First-principles data

r²SCAN predicts that NaNbSeS in P6_3mc (at 600 K) has a median vg of heat-carrying phonons along the direction of lowest κ of 1.4 km s⁻¹ and a median lifetime of the phonons responsible for heat conduction along the hardest heat-flow direction of 4.8 ps.

r²SCAN predicts that WMoSe4 in P-6m2 (remark: signs depend on the cell's orientation) has a second-order non-linear optical coefficient d22 of -9.63 pm/V.

r²SCAN gives CuGa5Se8 in P-42m (at 300 K) a third- to second-order force ratio F3/F2 in percent at classical thermal displacements of 18, a percentage contribution of four-phonon processes to the scattering of heat-carrying phonons of 10 and a coherences' conductivity κC as a percentage of total lattice thermal conductivity of 2.

r2SCAN+rVV10 gives Cu2ZnSnTe2Se2 in C2 a mean on-site interatomic force constant (IFC) for Cu of 69 N/m, a mean on-site interatomic force constant (IFC) for Zn of 86 N/m, a mean on-site interatomic force constant (IFC) for Sn of 156 N/m, a mean on-site interatomic force constant (IFC) for Te of 128 N/m and a mean on-site interatomic force constant (IFC) for Se of 128 N/m.

r²SCAN gives Zn2ZrF8 in C2/m (remark: without LO-TO splitting) a highest Γ-point phonon frequency of 626 cm^-1.

r2SCAN+rVV10 predicts that Sn2Se3S in Pm (remark: without LO-TO splitting) has a highest Γ-point phonon frequency of 299 cm^-1.

r2SCAN+U gives NiMn4O8 in C2/m (at 600 K) a median group velocity of heat-carrying phonons along the direction of highest thermal conductivity of 3.9 km s⁻¹ and a τ_median of heat carriers along the axis of largest κ of 2.9 ps.

r²SCAN gives Nb2Al in P42/mnm a phonon cutoff frequency of 395 cm^-1, an average phonon wavenumber of 210 cm^-1, a ΘD from the first moment of the phonon DOS of 403 K, a maximum phonon gap width Δω_max of 22 cm^-1, a zero-point vibrational energy (ZPVE) of 39.1 meV per atom and a gravimetric heat capacity at constant volume (298 K) of 0.320 J/(g K).